Crystal	Case	Functional	Result
the first intermediate in the aqueous cleavage of the Ga-P bond of Ga(OH)2(H2O)-PH2 (a cluster model of GaP) by H3PO4	6 further explicit waters, etchant at 1 mol/L, a path on which the metal first binds the new group; at this point: with the bond whole and a new group other than water on the metal	B3LYP-D4/C-PCM	Ga-P bond distance (bond to the leaving group) 2.328 Å
third saddle point on the path for oxidation of the Ga-P bond of the Ga(OH)2(H2O)-PH2 cluster (GaP model) by H2O2 in water	no further explicit waters, etchant at 1 mol/L, multistep oxidation; at this point: P-O forms, Ga-P breaks, O-O breaks and H transfer	B3LYP-D4/C-PCM	Ga-P bond distance (bond to the leaving group) 2.896 Å; absolute value of the imaginary frequency 562 cm-1